According to HSE06 hybrid DFT, the Ca_Al–Zn_Al center in α-Al2O3 (charge -1, spin 1/2, about C1 symmetry, nucleus: Ca with 6 O at 2.08 to 2.34 Å, part of the defect, 4.11 Å from the atom with the most spin) has an eQV_zz/h for ⁴³Ca of -4.71 MHz, an asymmetry parameter of the electric-field-gradient (EFG) tensor of 0.35, a net unpaired spin inside the atomic Voronoi polyhedron of 0.014 electrons, a site-projected net spin of s character (PAW sphere) of 0.003 electrons, an atomic p spin population ρp (PAW sphere) of 0.006 electrons and a Nd↑ − Nd↓ in the atom's PAW sphere of 0.008 electrons.